Calculated properties

Task: estimate the r2SCAN+rVV10 result for TiMnRuGa (space group F-43m).
Answer: magnetic moment per atom 0.00 μB/atom

Q: What does diffusion Monte Carlo on cohesion (with LDA's fixed nodes, against r2SCAN+rVV10) give for BaMgSe2 (space group Pnma)?
A: The DMC correction to the cohesive energy is -0.21 eV/atom.

Q: What does r2SCAN+U give for monoclinic TiMn3Co2Zn4Li2O16 (space group P21, monoclinic) (remark: the magnetic order is undecided)?
A: The magnetic moment per atom is 0.32 μB/atom.

Q: What does r2SCAN+rVV10 give for PtC (space group P1)?
A: The formation enthalpy is 0.07 eV/atom.